Within r²SCAN+D3(BJ)-ATM, SOBr2 in P2_1/m is found to have a mean electron mass of 2.08 electron masses.
Ag2GeS2Se in Cmc2_1 was studied in GGA-PBEsol (remark: doubtful: the gap is so narrow that the bands may be inverted), where its mean electron mass equals 0.07 electron masses.
Within r²SCAN, GePtO4 in I4_1md is found to have a mean electron mass of 0.46 electron masses.
Within GGA-PBEsol, K2AcSbSe4 in P2/m (remark: doubtful) is found to have a mean electron mass of 0.28 electron masses.
Within r²SCAN, BeMg2ZnTe4 in P-42m (remark: doubtful) is found to have a mean electron mass of 0.22 electron masses.
Within LDA, RbBaSbCl6 in P312 (remark: doubtful: it relaxed to a cell whose proportions differ from the given one's by over 8%) is found to have a mean electron mass of 0.99 electron masses.
Within PBEsol+D3(BJ), CsRb4F5 in C2/m is found to have a mean electron mass of 0.43 electron masses.
In7P4As3 in R3m was studied in EV93, where its mean electron mass equals 0.06 electron masses.
Within GGA-PBEsol, MgCd3ZnTe5 in R3m is found to have a mean electron mass of 0.08 electron masses.
Within TASK, Al2B3N4P in Imm2 (remark: doubtful) is found to have a mean electron mass of 0.36 electron masses.
Cs2LaBiS4 in P2/m was studied in SG4, where its mean electron mass equals 0.39 electron masses.
Within HSE, Ge2S3Se in Pm (remark: doubtful) is found to have a mean electron mass of 0.42 electron masses.